DFT results

Crystal, Space group, Method, Result
MgNaCsSe₂, No. 119, HSE06+BSE, median photon energy hν for optical transitions 5.227 eV
Rb2LiIrCl6, I4/m, DFT-HSE06, K0 25 GPa